Calculated properties

crystal  symmetry  system  theory  remark  result
aqueous cleavage of the Si-H bond of Si(SiH3)(NH2)(OH)-H (a cluster model of silicon with nitrogen) by water  -  associative mechanism, in pure water, 3 extra water molecules treated explicitly  ωB97M-V/SMD//B3LYP-D4  this method missed its lab check  electronic energy of the reactant complex relative to the separated reactants -33.7 kJ/mol; electronic energy of the first transition state relative to the separated reactants (Si-O forms and 2 H transfers) 13.4 kJ/mol; electronic energy of the intermediate relative to the separated reactants (adduct) -59.4 kJ/mol; electronic energy of the second transition state relative to the separated reactants (Si-H breaks and 2 H transfers) 35.0 kJ/mol; electronic energy of the product complex relative to the separated reactants -122.4 kJ/mol
amorphous indium gallium zinc oxide with an atomic ratio of In:Ga:Zn = 3:1:1  -  In atom (neighbours O at 2.05, 2.12, 2.13, 2.15 and 2.35 Å; nearest metal In at 3.10 Å; 2.44 Å from the defect) at interstitial H (charge +1; as a hydroxyl; nearest metals In at 2.4 Å, In at 2.8 Å, Zn at 2.8 Å, In at 2.8 Å and In at 2.9 Å)  LAK ΔSCF on r²SCAN geometries  not checked against measurements; a learned potential made the glass; without the cell's charged background, about 0.2 eV higher per unit of positive charge  core-level In 3d binding-energy shift (relative to its element's mean in the defect-free film) 0.29 eV
As2Se3  C2/m  Sn on Se's site, on the 4i site with 3 As neighbours at a mean 2.64 Å  r²SCAN+rVV10 with HSE06 band edges  this method missed its lab check  transition level above valence band (0/-2) 0.59 eV; transition level below conduction band (0/-2) 0.47 eV
amorphous indium gallium zinc oxide with an atomic ratio of In:Ga:Zn = 2:1:1  -  Ga atom (bonded to 5 O; 3.76 Å from the defect) at an O vacancy holding one H (charge +1; as H on metal; the missing O was bonded to 2 Ga and 1 Zn; nearest metals Ga at 1.8 Å, Zn at 1.9 Å, Ga at 2.6 Å, Ga at 2.7 Å and Ga at 3.7 Å)  LAK on r²SCAN geometries  such values missed their lab check; a learned potential made the glass  quadrupole coupling C_Q of ⁷¹Ga 9.6 MHz